First-principles data

Crystal	System	Functional	Remark	Result
non-crystalline In-Ga oxide of metal composition In:Ga = 1:5	In atom (neighbours O at 2.09, 2.12, 2.16, 2.19 and 2.29 Å; nearest metal Ga at 3.05 Å; 5.21 Å from the defect) at an O vacancy holding one H (charge 0; as H on metal; the missing O was bonded to 3 Ga; nearest metals Ga at 1.8 Å, Ga at 2.0 Å, Ga at 2.7 Å, Ga at 3.1 Å and Ga at 3.4 Å)	HSE06 on r2SCAN geometries	a learned potential made the glass; this form is never the stable one in HSE06	net s spin on the atom (in its PAW sphere) 0.002 electrons; net p spin on the atom (in its PAW sphere) -0.001 electrons; net d spin on the atom (in its PAW sphere) 0.000 electrons
Si(100)-(2×1), with one OH and one H on each dimer, and every OH on the same side of the row	Zr atom (in C11H24N3Zr; bonded to 3 N and 5 C, and to O of the surface) of reacted ZrCp(NMe2)3 (turned into C11H24N3Zr (with H from the slab, on O)), coverage 0.85 per nm²	r2SCAN on r2SCAN+rVV10 geometries	other products may be lower	Bader charge of Zr (ground state) 2.37 e
nitrogen substituting for oxygen in amorphous indium gallium oxide with In:Ga = 3:1	on a threefold-coordinated O site with Ga (1.84, 1.88 Å) and In (2.18 Å) neighbors in the pristine host	DD-PBE0	a learned potential made the glass; not checked against measurements, and a related check on crystals missed; one site in one model	transition level below conduction band (+1/-1) 0.77 eV; transition level above valence band (+1/-1) 2.23 eV
reaction Mo((CH3)3CN)(N(CH3)2)2* → Mo((CH3)3CN)(N(CH3)2)* + N(CH3)2* on Si-terminated Mo3Si(110)	-	harmonic transition-state theory on rev-vdW-DF2	this method missed its lab check on barriers	log10 of the forward rate constant in s⁻¹ (200 °C) 9.8; log10 of the forward rate constant in s⁻¹ (300 °C) 10.3; log10 of the forward rate constant in s⁻¹ (400 °C) 10.7; log10 of the backward rate constant in s⁻¹ (300 °C, per site at unit coverages) 4.0
gas-phase reaction W(NtBu)2Cl2 → W(NtBu)2Cl + Cl	-	r2SCAN-D4//PBE0-D3(BJ)	-	bond dissociation enthalpy at 298 K 449.5 kJ/mol
0.25 ML O(hcp)/Ru(0001)-(2×2)	adsorbed product of the step HfCl4 → HfCl3* + Cl*, θ = 0.99 nm⁻²	r2SCAN on r2SCAN+rVV10 geometries	the product may have lower forms	work function with the adsorbate 5.75 eV
amorphous InGaZnO4 quenched at 3 K/ps	Ga atom (bonded to 4 O at 1.79 to 1.87 Å), sample 5, generated by quenching, no defect introduced	r2SCAN with semicore states	such values missed their lab check; a learned potential made the glass	quadrupole coupling C_Q of ⁷¹Ga 23.2 MHz
an As dangling bond (backed by one Al, one Ga and one In) near the interface of Al2O3 on As-terminated In0.5Ga0.5As(001)	1.1 Å into the In0.5Ga0.5As from interface 1, the upper As-terminated (001) face of In0.5Ga0.5As against Al2O3	DFT-HSE06	one site in one model; this method failed its lab check on Si and SiC	effective correlation energy U (charge 0) 0.06 eV
(01-12) surface of α-AlF3 at its pentacoordinate site	reaction Al(THF)* + 3 F* → Al vacancy + AlF3(THF)(g) at a top Al atom (originally bonded to 5 F), 1.92 nm² slab cell	HSE06-D3(BJ)//r2SCAN+rVV10	not checked against measurements	desorption energy of the etch product 5.44 eV
clean tungsten (110) surface	reaction HfCl4 → HfCl3* + Cl* at a full inhibitor layer of benzaldehyde (bound by benzaldehyde → C7H5O* + ½ H2; 2.0 per nm²), less one molecule per cell,, in-plane cell area 1.48 nm²	r2SCAN+rVV10	-	reacting Hf-Cl distance at the transition state 2.93 Å; reacting Cl-W distance at the transition state 2.58 Å
H-covered Si0.5Ge0.5(001)-2×1, coherently strained to Si (−2.0% in-plane strain)	reaction H(g) + H* → H2(g) (abstraction by a radical) at a surface Si atom, in-plane supercell area 2.36 nm²	rev-vdW-DF2//r2SCAN+rVV10	not checked against measurements; one random arrangement of the alloy	reaction energy (from the separated reactants to the separated products) -1.28 eV; reaction energy (from the separated reactants to the adsorbed products, before desorption) -1.32 eV; desorption energy of the gaseous product 0.04 eV
amorphous multicomponent oxide with In, Ga and Zn cations in a mole ratio of 10:1:1	O atom (neighbours In at 2.16 Å (which has 5 O), In at 2.18 Å (5 O), In at 2.29 Å (6 O), In at 2.32 Å (7 O)), sample 2, generated by quenching, no defect introduced	DFT-r2SCAN	not checked against measurements; a learned potential made the glass	initial-state O 1s binding-energy shift (relative to its element's mean in the defect-free film) 0.49 eV